Calculated properties

Compound; Theory; Remark; Result
the gas-phase dissociative electron attachment e⁻ + HfCl3(NCO) → HfCl2(NCO) + Cl⁻; B2GP-PLYP-D3(BJ)//ωB97X-D3(BJ); not checked against measurements; thermochemical onset at 0 K 1.80 eV
the reaction CH2C(CH)O* + O* → CHC(CH)O* + OH* on Ru(10-15); harmonic transition-state theory on RPBE//rev-vdW-DF2; -; "log10 of the site-normalized forward rate constant in s⁻¹ at unit coverages, 200 °C -5.7; log10 of the site-normalized forward rate constant in s⁻¹ at unit coverages, 300 °C -2.4; log10 of the site-normalized forward rate constant in s⁻¹ at unit coverages, 400 °C 0.0; log10 of the reverse rate coefficient in s⁻¹ per surface site at 300 °C, for unit coverages of the reacting species 2.2"
wurtzite CuH; RPBE//rev-vdW-DF2; on a k-mesh that can miss the band edges; theoretical band gap 0.60 eV
Sn_B–H_ad complex in free-standing monolayer h-BN; HSE06 hybrid DFT; -; "most stable charge state for E_F at midgap 0.00 e; upper end of the range of stable charges 0.00 e; lower end of the range of stable charges -1 e"